{"compound": "MgZnSn2Sb4", "space_group": "#82", "method": "r2SCAN+rVV10", "lattice thermal conductivity along the most conductive direction at 300 K (BTE, r2SCAN) [W m-1 K-1]": 8.20}